{"formula": "KCe(BO3)(TeO3)", "sg": "R3", "xc": "r2SCAN+rVV10", "crystal density [g/cm^3]": 4.40, "energy relative to competing phases [meV/atom]": 113, "E_coh per atom [eV/atom]": 5.50}
{"formula": "RbBr3 (rubidium tribromide)", "sg": "P21/c", "xc": "r2SCAN+rVV10", "crystal density [g/cm^3]": 3.86, "energy relative to competing phases [meV/atom]": 23, "E_coh per atom [eV/atom]": 2.36}
{"formula": "CsTa2HO5", "sg": "I41md", "xc": "r2SCAN meta-GGA", "crystal density [g/cm^3]": 6.76, "energy relative to competing phases [meV/atom]": 13, "E_coh per atom [eV/atom]": 6.27}
{"formula": "Li2VO2N", "sg": "C2221", "xc": "r2SCAN+rVV10", "crystal density [g/cm^3]": 2.90, "E_coh per atom [eV/atom]": 5.15}
{"formula": "CsPt3TlPb3", "sg": "R-3m", "xc": "r2SCAN meta-GGA", "crystal density [g/cm^3]": 9.85, "energy relative to competing phases [meV/atom]": 85, "E_coh per atom [eV/atom]": 3.76, "N(EF) [per eV per atom]": 0.62}
{"formula": "Nb3Mo3Al2", "sg": "R32", "xc": "r2SCAN+rVV10", "crystal density [g/cm^3]": 7.99, "E_coh per atom [eV/atom]": 5.97, "N(EF) [per eV per atom]": 0.934}
{"formula": "Y2RuSi3", "sg": "P6/mmm", "xc": "r2SCAN+rVV10", "crystal density [g/cm^3]": 5.31, "energy relative to competing phases [meV/atom]": 94, "E_coh per atom [eV/atom]": 5.79, "N(EF) [per eV per atom]": 0.39}
{"formula": "KNiIn8", "sg": "Fm-3m", "xc": "r2SCAN meta-GGA", "crystal density [g/cm^3]": 5.89, "energy relative to competing phases [meV/atom]": 103, "E_coh per atom [eV/atom]": 2.55, "N(EF) [per eV per atom]": 0.32}
{"formula": "LiScNi2Sb2", "sg": "P-4m2", "xc": "r2SCAN+rVV10", "crystal density [g/cm^3]": 6.38, "E_coh per atom [eV/atom]": 4.17, "N(EF) [per eV per atom]": 0.484}
{"formula": "Heusler DyAg2In", "xc": "r2SCAN meta-GGA", "crystal density [g/cm^3]": 9.82, "energy relative to competing phases [meV/atom]": -35, "N(EF) [per eV per atom]": 0.33}
{"formula": "IrBe2Al", "sg": "Fm-3m", "xc": "r2SCAN meta-GGA", "crystal density [g/cm^3]": 8.99, "energy relative to competing phases [meV/atom]": 306, "E_coh per atom [eV/atom]": 5.01, "N(EF) [per eV per atom]": 0.33}
{"formula": "Cs3In4Sb4", "sg": "I4/mmm", "xc": "r2SCAN+rVV10", "crystal density [g/cm^3]": 5.31, "E_coh per atom [eV/atom]": 2.64, "N(EF) [per eV per atom]": 0.202}